When neutral interstitial La in La₅CSe₄ (space group I4, tetragonal) (pure-element reservoirs, 40-atom supercell) is calculated with HSE06 (remark: doubtful: it includes the strain energy of another functional's geometry), the formation energy is 3.16 eV.
When a neutral interstitial H atom in Ag₂Pd₅Zr (space group I4/mmm, tetragonal) (pure-element reservoirs, 32-atom supercell) is calculated with PBEsol, the formation energy is -0.13 eV.
When a neutral vacant Sc site (site 2 of 3) in GaRu₄Sc₅ (space group P4/mmm, tetragonal) (pure-element reservoirs, 40-atom supercell) is calculated with OFR2 (remark: doubtful: it includes the strain energy of another functional's geometry), the formation energy is 5.14 eV.
We ran r2SCAN on a neutral vacant Ti site in AlPtTi (space group P6₃/mmc, hexagonal) (pure-element reservoirs, 36-atom supercell) and found that its formation energy is 1.89 eV.
We ran r2SCAN on a neutral vacant Pd site in SnPdRh₂ (space group I4/mmm, tetragonal) (pure-element reservoirs, 32-atom supercell) and found that its formation energy is 0.93 eV.
We ran r2SCAN on a neutral vacant Y site (14-fold site) in Cu₂AgY₅ (space group I4/mcm, tetragonal) (pure-element reservoirs, 32-atom supercell) and found that its formation energy is 1.11 eV.
We ran PBEsol on a neutral vacant Co site in CoAsO₄ (space group Pnc2, orthorhombic) (pure-element reservoirs, 48-atom supercell) and found that its formation energy is 4.13 eV.
We ran r²SCAN+SOC on a neutral vacant Y site in Ga₆RhY₂ (space group P3̄, trigonal) (pure-element reservoirs, 27-atom supercell) and found that its formation energy is 2.95 eV.
We ran PBEsol on a neutral Pd vacancy in CaLaPd2As2 (space group P-3m1) (24-atom cell, from the pure elements) and found that its formation energy is 1.17 eV.
We ran MACE-MPA-0+D3(BJ) (machine-learned potential) on neutral interstitial Zr in Sn₃Zr₂Se₁₀ (space group C2/m, monoclinic) (pure-element reservoirs, 30-atom supercell) and found that its formation energy is -3.22 eV.
We ran r²SCAN+SOC on a neutral interstitial H atom in BiGaZn (space group F4̄3m, cubic) (pure-element reservoirs, 24-atom supercell) (remark: doubtful: it includes the strain energy of another functional's geometry) and found that its formation energy is 0.84 eV.
We ran MACE-MPA-0 (machine-learned potential) on a neutral vacant Ge site (site 1 of 2) in La₅Ge₂Te (space group Fmmm, orthorhombic) (pure-element reservoirs, 32-atom supercell) and found that its formation energy is 2.36 eV.
When a neutral interstitial C atom in Pd₅Ti₃ (space group Ibam, orthorhombic) (32-site supercell, μ_Pd at the Pd-rich limit) is calculated with r²SCAN+D3(BJ)-ATM, the formation energy is 0.06 eV.
When a neutral vacant Y site in Pd₆Y₂B (space group P4/mmm, tetragonal) (pure-element reservoirs, 36-atom supercell) is calculated with SevenNet-l3i5 (machine-learned potential), the formation energy is 3.40 eV.
We ran r2SCAN on a neutral Sc antisite on the La site in Al₂ScLa (space group Fm3̄m, cubic) (pure-element reservoirs, 64-atom supercell) and found that its formation energy is -0.02 eV.
We ran HSE06 on a neutral vacant Ba site in Bi₃Ag₄Ba₂Sb (space group P4̄m2, tetragonal) (pure-element reservoirs, 30-atom supercell) (remark: doubtful: it includes the strain energy of another functional's geometry) and found that its formation energy is 4.02 eV.
When a neutral vacant vanadium site in Al₅Co₄V (space group P4/mmm, tetragonal) (pure-element reservoirs, 40-atom supercell) is calculated with r2SCAN, the formation energy is 1.64 eV.
When a neutral Co vacancy (11-fold site) in MnCo6P4 (space group P-6m2) (33-atom cell, from the pure elements) is calculated with r²SCAN+rVV10 (remark: doubtful: it includes the strain energy of another functional's geometry), the formation energy is 1.07 eV.
When a neutral Ru interstitial in Y3Ru3Zn8 (space group C2/m) (28-atom cell, from the pure elements) is calculated with SG4 (remark: doubtful: it includes the strain energy of another functional's geometry), the formation energy is 0.96 eV.
We ran PBEsol on a neutral vacant Co site (next to 4 Co, 2 Fe and 6 Ni) in Ni₃Co₃Fe₄ (space group Pm, monoclinic) (pure-element reservoirs, 40-atom supercell) (remark: doubtful) and found that its formation energy is 1.86 eV.
We ran r2SCAN on a neutral Au-on-Sn antisite (next to 1 Ag, 2 Au and 3 Pd) in Pd2AuAgSn4 (space group P2/m) (32-atom cell, from the pure elements) and found that its formation energy is 0.81 eV.
When a neutral vacant Ag site (next to 4 Ag and 8 Al) in Al₅Ag₄ (space group C2/m, monoclinic) (27-site supercell, μ_Ag at the Ag-rich limit) is calculated with PBEsol, the formation energy is 0.84 eV.
We ran MACE-MPA-0+D3(BJ) (machine-learned potential) on a neutral interstitial Cu atom in CoZr₆Cl₁₅ (space group Im3̄m, cubic) (pure-element reservoirs, 44-atom supercell) and found that its formation energy is 1.63 eV.
When a neutral vacant W site (site 1 of 2) in MoW₃Si₈ (space group Cmmm, orthorhombic) (pure-element reservoirs, 24-atom supercell) is calculated with PBEsol, the formation energy is 3.71 eV.